DFT-r2SCAN run on Ga4 Ir3 Y2 Zn1 (space group #115), 193Ir Mössbauer effect finished: ⟨δ⟩ relative to Ir metal = 0.81 mm/s
DFT-r2SCAN run on Zr4Ir3 (space group R-3m), 193Ir Mössbauer spectrum finished: ⟨δ⟩ relative to Ir metal = 1.95 mm/s